Calculations on the gas-phase proton-transfer reaction HfI4 + HBr → HfBrI3 + HI with ωB97X-D3(BJ) yield a r(Hf–I) of the reacting bond in the first reactant of 2.64 Å, a MBO(Hf–I) for the reacting bond in the first reactant of 1.26, a Hf partial charge in the first reactant (Hirshfeld scheme) of 0.39 e, a bond distance d(H–Br) (reactant 2, reacting bond) of 1.42 Å and a Mayer bond order (MBO) of the reactive H–Br bond in the second reactant of 0.99.
With ωB97X-D3(BJ), we obtain for the transition state of the gas-phase abstraction HfI4 + SiCl3 → HfI3 + SiCl3I (doublet path) a bond-breaking Hf···I distance of 2.68 Å, a Mayer bond order of the scissile hafnium–iodine bond of 1.03, a Si···I separation in the nascent bond of 2.64 Å and a Si–I Mayer bond order (forming bond) of 0.70.